Simulation summary

compound, symmetry, case, functional, result
WSb₂O₆, P-1, -, r2SCAN meta-GGA, shear modulus 36 GPa; Young's modulus 87 GPa
SnCdSbAs, Cc, -, r2SCAN meta-GGA, bulk modulus 48 GPa
ZnAg₂SiSe₃S, Cm, -, r2SCAN meta-GGA, density 5.17 g/cm³; energy above competing phases 52 meV/atom; cohesive energy 3.27 eV/atom
MnCaB₂O₅, P2₁/c, neutral O vacancy (V_O), r2SCAN+U, change of the net moment by a vacancy 0.00 μB
Ca₃Si₂P₄, P2₁/c, start: r²SCAN, GW (G0W0 from r2SCAN), calculated band gap 1.87 eV
TbIBr2, C2/m, -, rev-vdW-DF2, volume 37.6 Å³ per atom
Ga₁₂MgY₄, Im-3m, -, "r2SCAN+rVV10, quasi-harmonic to first order", mean linear thermal expansion at 300 K by r2SCAN 15.5 10⁻⁶/K; mean linear thermal expansion from 300 to 1000 K by r2SCAN 16.1 10⁻⁶/K; mean Grüneisen parameter at 300 K by r2SCAN 1.69; thermal pressure coefficient at 300 K by r2SCAN 3.52 MPa/K
LiCd4TeSe3, R3m, no spin, r2SCAN+rVV10, volume 28.1 Å³ per atom